{"formula": "the reaction CH3OH* → CH3O* + H* on Mo(110) precovered with 6.2 I per nm²", "case": "1.12 nm² cell", "xc": "harmonic transition-state theory on RPBE//rev-vdW-DF2", "log10 of the backward rate constant in s⁻¹ (300 °C, per site at unit coverages)": 0.8}
{"formula": "NH2NH adsorbed on Ru(0001) precovered with 1.3 chd per nm²", "case": "1.59 nm² cell, chd: 1,3-cyclohexadiene", "xc": "RPBE//rev-vdW-DF2", "remark": "the same calculation in rev-vdW-DF2 missed its lab check on clean surfaces; the search may have missed a lower arrangement of the layer; the clean surface's cell may differ in width", "change in adsorption energy from the clean surface (positive if weaker) [eV]": 0.23}
{"formula": "Ta2O5 (amorphous, 4.7 surface OH per nm²)", "case": "surface O atom (bonded to 2 Ta; 1.9 Å below the adsorbate-free surface's top heavy atom) beside the adsorbed product of the step O-H* + O-Ti(NMe2)3* → (O)2Ti(NMe2)2* + HNMe2 (earlier: Ti(NMe2)4 binds at O-H and loses NMe2 as HNMe2), coverage 0.79 per nm²", "xc": "PBEsol ΔSCF on r2SCAN+rVV10 geometries", "remark": "its lab check passed, but had no case like this; one small patch, and a learned potential made the glass; the surface is metastable, as it has a lower form; the product may have lower forms", "core-level O 1s binding energy (from the vacuum level of the adsorbate-free surface, calibrated to one measured line) [eV]": 535.04, "core-level O 1s binding-energy shift (relative to the substrate's own line) [eV]": -0.30}
{"formula": "α-cristobalite SiO2(101) with 4.9 single silanols per nm²", "case": "band of the bend of OH bonded to Si (mixed with the Si-O stretch of OH bonded to Si; motion of the slab's own bonds; the highest in wavenumber of 3 such; one mode per cell) at the reacting site after the step Ta-O-H* + HfCl4 → Ta-O-HfCl3* + HCl (earlier: TaCl5 binds at O-H and loses Cl as HCl, then H2O replaces the grafted group's Cl with OH, releasing HCl (four times)), 1.6 nm² cell", "xc": "r2SCAN+rVV10", "remark": "not checked against measurements; the product may have lower forms", "infrared intensity (per cell, field normal to the surface) [km/mol]": 4.6}
{"formula": "amorphous Ga-Zn-O with Ga:Zn = 2:1", "case": "48 Ga atoms, defect-free, quenched sample 5", "xc": "DFT (r2SCAN)", "remark": "such values missed their lab check; a learned potential made the glass", "mean size of the quadrupole coupling C_Q of ⁷¹Ga (over all) [MHz]": 16.1, "mean size of the quadrupole coupling C_Q of ⁷¹Ga (over the 33 bonded to 4 O) [MHz]": 15.8, "mean size of the quadrupole coupling C_Q of ⁷¹Ga (over the 15 bonded to 5 O) [MHz]": 16.8}
{"formula": "reaction Ni(CO)4* → Ni(CO)3* + CO* on Al/Ni-terminated NiAl(110) precovered with 5.3 CH3 per nm²", "case": "0.94 nm² cell", "xc": "harmonic transition-state theory on rev-vdW-DF2", "remark": "this method missed its lab check on clean surfaces' barriers; may be too fast, as any rise to the separated fragments isn't counted", "log10 of the forward rate constant in s⁻¹ (200 °C)": 10.4, "log10 of the forward rate constant in s⁻¹ (300 °C)": 10.7, "log10 of the forward rate constant in s⁻¹ (400 °C)": 11.0}
{"formula": "cubic SrTiO3 (Pm-3m) doped with Sb on 6.25% of the Ti sites (1.0×10²¹ cm⁻³)", "case": "periodic array of neutral dopants, at the undoped r2SCAN lattice, no spin-orbit coupling", "xc": "HSE06 on r2SCAN geometries", "remark": "this method missed its lab check; forms that distort the whole host were lower", "Fermi level above the valence band edge [eV]": 3.649, "optical effective mass of the electrons [m_e]": 0.709, "unscreened plasma energy [eV]": 1.43}
{"formula": "acid hydrolysis of the Si–Si bond in the silicon cluster model SiHF2-SiH3 by H3O⁺ in aqueous solution", "case": "3 further explicit waters, etchant at 1 mol/L, associative path", "xc": "PBE0-D3(BJ)/SMD//B3LYP-D4", "remark": "this method missed its lab check; probably too high, as the hydronium must stay beside the bond", "Gibbs energy of the reactant complex relative to the separated reactants (25 °C) [kJ/mol]": 34.9, "Gibbs energy of the first transition state relative to the separated reactants (Si-O forms and H transfer, 25 °C) [kJ/mol]": 109.7, "Gibbs energy of the intermediate relative to the separated reactants (adduct, 25 °C) [kJ/mol]": 70.3, "Gibbs energy of the second transition state relative to the separated reactants (Si-Si breaks and H transfer, 25 °C) [kJ/mol]": 147.0, "Gibbs energy of the product complex relative to the separated reactants (25 °C) [kJ/mol]": -59.6}
{"formula": "reaction Rh(C2H4)2(Cp)* + O* → Rh(C2H4)2* + cyclo[CH(O)CHCHCHCH]* on Rh(100)", "xc": "rev-vdW-DF2", "remark": "this method missed its lab check; an adsorbate's ring lies on the surface, and has nearly left its metal; the saddle is only one stage's, and another may be higher; DFT didn't follow the whole path", "activation barrier from the separately adsorbed reactants [eV]": 1.30}
{"formula": "amorphous In-Ga-O with In:Ga = 1:1", "case": "O atom (bonded to 2 In and 1 Ga; 3.13 Å from the defect) at an O vacancy (charge 0; the missing O was bonded to 3 In and 1 Ga; nearest metals In at 1.6 Å, In at 2.0 Å, Ga at 2.4 Å, In at 2.4 Å and In at 3.7 Å)", "xc": "LAK on r2SCAN geometries", "remark": "such values missed their lab check; a learned potential made the glass", "quadrupole coupling C_Q of ¹⁷O [MHz]": 4.43}
{"formula": "β-Si3N4(10-10) with NH2 and NH coverages of 4.5 and 4.5 nm⁻²", "case": "band of the symmetric C-H stretch of CH3 bonded to N (the higher in wavenumber of 2 such; 3 modes per cell) at the reacting site after the step N-H* + Hf(NMe2)4 → N-Hf(NMe2)3* + HNMe2, 1.3 nm² cell", "xc": "DFT (PBEsol)", "remark": "such values missed their lab check in r2SCAN+rVV10; the product may have lower forms", "harmonic wavenumber (intensity-weighted mean) [cm-1]": 2846}
{"formula": "amorphous In-Ga-O with In:Ga = 3:1", "case": "O atom (bonded to 3 In at 2.04 to 2.21 Å), defect-free, quenched sample 8", "xc": "DFT (r2SCAN)", "remark": "such values missed their lab check; a learned potential made the glass", "quadrupole coupling C_Q of ¹⁷O [MHz]": 5.12, "field-gradient asymmetry η": 0.49}
{"formula": "thermal ALD of Mo2N on Mo/N-terminated β-Mo2N(001) from Mo((CH3)3CN)2(N(CH3)2)2, then N2H4", "case": "doses: 10 Pa for 2 s then 100 Pa for 10 s, with 5 s purges", "xc": "a mean-field microkinetic model on optB88-vdW//rev-vdW-DF2 (worse than guessing on published processes)", "remark": "this model missed its lab check; the model lacks some of a nitride's states, so a lack of growth may be false; the model has no sink for the precursor's carbon, so any that stays limits growth; saturation is unsure, as dense layers rebuild the surface; no growth of Mo2N, with solid C favoured; that may be false, as this functional puts deposition too far uphill", "net Mo growth per cycle (100 °C) [atoms/nm²]": 0.00, "net N growth per cycle (100 °C) [atoms/nm²]": 0.00, "net Mo growth per cycle (200 °C) [atoms/nm²]": 0.00, "net N growth per cycle (200 °C) [atoms/nm²]": 0.00, "net Mo growth per cycle (300 °C) [atoms/nm²]": 0.00, "net N growth per cycle (300 °C) [atoms/nm²]": 0.00}
{"formula": "amorphous In2O3", "case": "O atom (bonded to 4 In; 2.73 Å from the defect) at an O vacancy with one H 2.5 Å away (charge -1; as H on metal; the missing O was bonded to 3 In; the metals nearest to the vacant site are In at 1.7 Å, In at 2.0 Å, In at 2.5 Å, In at 3.3 Å and In at 4.0 Å)", "xc": "HSE06 on r2SCAN geometries", "remark": "such values missed their lab check; a learned potential made the glass; it may ionize in a larger cell; metals trap two of the electrons, and in HSE06 such forms are almost never as stable as charge +1", "quadrupole coupling C_Q of ¹⁷O [MHz]": -2.30}
{"formula": "fluorinated α-Al2O3(0001), with 10.2 F per nm²", "case": "ligand transfer F* + Zn(CH3)2 → CH3* + ZnF(CH3), which hands CH3 to a top Al atom (originally bonded to 2 O and 2 F), 1.37 nm² cell", "xc": "r2SCAN+rVV10", "remark": "this method missed its lab check on barriers; a more strongly bound state lies off this path; the starting site has a lower form", "overall barrier (largest rise from any state to a later one, desorption included) [eV]": 1.25}
{"formula": "hydroxylated (-111) surface of monoclinic HfO2, bearing 2.3 terminal and 2.3 bridging OH groups per square nanometre", "case": "reaction O-H* + HfCl4 → O-HfCl3* + HCl (first ligand exchange), 1.31 nm² cell", "xc": "HSE06-D3(BJ)//r2SCAN+rVV10", "remark": "r2SCAN+rVV10 missed its lab check on barriers", "overall barrier (largest rise from any state to a later one, desorption included) [eV]": 1.27}
{"formula": "H-terminated Si(100)-(2×1) (one H per dimer atom)", "case": "band of the umbrella of CH3 bonded to C (2 modes per cell) at the reacting site after the step Si-H* + Hf(MeCp)2Me(OMe) → Si-Hf(MeCp)2(OMe)* + CH4, 1.2 nm² cell", "xc": "r2SCAN+rVV10", "remark": "not checked against measurements; the product may have lower forms", "infrared intensity (per cell, field normal to the surface) [km/mol]": 0.9}
{"formula": "amorphous In-Zn-O with In:Zn = 1:2", "case": "Zn atom (bonded to 4 O at 1.92 to 2.11 Å), defect-free, quenched sample 5", "xc": "DFT (r2SCAN)", "remark": "such values missed their lab check; a learned potential made the glass", "quadrupole coupling C_Q of ⁶⁷Zn [MHz]": 24.6, "field-gradient asymmetry η": 0.59}
{"formula": "amorphous InGaZnO4 capped with amorphous SiO2 (model no. 2)", "case": "O atom (bonded to 1 H at 0.96 Å, 1 Si at 1.68 Å and 1 In at 2.39 Å; bonded to the added H; 2.0 Å into the amorphous SiO2 from the interface) at interstitial H (charge +1; 2.8 Å into the amorphous SiO2 from the interface) in a stack", "xc": "r2SCAN ΔSCF on HSE06 geometries", "remark": "atoms' shifts narrowly missed their lab check; one small model of the interface; includes this model's interface dipole", "core-level O 1s binding-energy shift (relative to the mean line inside the amorphous InGaZnO4 without the defect) [eV]": 3.68}
{"formula": "tungsten hemicarbide", "sg": "P-31m, No. 162", "case": "Ge in solid solution, rich limits set by the pure elements or spontaneous vacancies, ignoring other compounds", "xc": "optB86b-vdW on r2SCAN geometries", "remark": "not checked against measurements", "equilibrium activation energy of diffusion as an interstitial, from its most stable site (W-rich) [eV]": 2.93, "equilibrium activation energy of diffusion as an interstitial, from its most stable site (C-rich) [eV]": 3.01}
{"formula": "Ir substituting for Ta in amorphous Ta50N32O18", "case": "mean over sites", "xc": "RPBE on r2SCAN geometries", "remark": "not checked against measurements; a learned potential made the glass; only 1 site gave a value; sites were chosen for an easy hop of the host's atom", "activation energy of the vacancy hop relative to Ta's own (barrier difference less binding) [eV]": 0.02}
{"formula": "InGaZnO4 in the amorphous state", "case": "reaction Ga-O + HBr → Ga-Br + H-O of one molecule with one Ga-O bond, at one 1.84 Å bond picked as typical, with the attacked Ga bonded to 4 O, and the leaving O to 2 Ga and 1 Zn at angles of 115° and 122° to the bond, before the molecule comes", "xc": "r2SCAN+rVV10", "remark": "a learned potential made the glass", "Bader charge of the attacked Ga [e]": 1.90, "Bader charge of the leaving O [e]": -1.29}
{"formula": "niobium monoarsenide", "sg": "I4_1md, No. 109", "case": "unsupported (112) film with a thickness of 0.68 nm, made, 6 atomic layers, unlike faces with the top one Nb-terminated, with 3.2 H atoms/nm² adsorbed in an ordered layer on the top face, 300 K, current along [11-1]", "xc": "DFT (r2SCAN)", "remark": "not checked against measurements; magnetic here, unlike the bulk, perhaps spuriously; functionals differ widely on its moments", "ballistic conductance per width (Fermi level shifted by -0.2 eV) [G₀/nm]": 1.55, "ballistic conductance per width (Fermi level shifted by -0.1 eV) [G₀/nm]": 0.890, "ballistic conductance per width (Fermi level shifted by +0.1 eV) [G₀/nm]": 1.18, "ballistic conductance per width (Fermi level shifted by +0.2 eV) [G₀/nm]": 2.24}
{"formula": "Ru1 Ti1", "sg": "Pm-3m, No. 221", "case": "Na in solid solution, rich limits set by the pure elements or spontaneous vacancies, ignoring other compounds", "xc": "RPBE on r2SCAN geometries", "remark": "the same calculation in r2SCAN missed its lab check; this route is in doubt", "equilibrium activation energy of diffusion by Ru vacancies, from its most stable site (Ru-rich) [eV]": 8.33, "equilibrium activation energy of diffusion by Ru vacancies, from its most stable site (Ti-rich) [eV]": 4.72}